Calculated properties

Task: estimate the DFT (r2SCAN) result for Sc4Ni7Ge6 in Im-3m.
Answer: interband ε2 (0.5 eV) 66, interband ε2 (0.75 eV) 53, interband ε2 (1 eV) 33, interband ε2 (1.25 eV) 32, interband ε2 (1.5 eV) 29 and interband ε2 (2 eV) 16

Q: What does DFT (r2SCAN) give for CuAu in C2/m?
A: The interband ε2 (3 eV) is 7.1 and the interband ε2 (5 eV) is 4.8.